Simulation summary

| formula | symmetry | theory | total magnetic moment per atom [μ_B/atom] |
|---|---|---|---|
| MoPtAg₂Te₆ | P3̄1m | r2SCAN+rVV10 | 0.00 |